First-principles data

| Crystal | Case | Theory | Remark | ²⁹Si Fermi contact term [MHz] | ²⁹Si dipolar hyperfine coupling T (A∥ = a<sub>iso</sub> + 2T) [MHz] |
|---|---|---|---|---|---|
| Si | substitutional copper dopant, charge -2, spin 1/2, about Cs symmetry, nucleus: Si with 1 Cu at 2.31 Å and 3 Si at 2.34 to 2.37 Å, with the most spin | HSE06 hybrid DFT | the isotropic part lacks core polarization | -245 | -27.9 |